- ReNb₂S₃Se₃ (space group Cm): r2SCAN+rVV10 energy of formation -1.00 eV per atom
- C10H6As4Te4 (space group Fmmm): SCAN+rVV10 energy of formation 0.45 eV per atom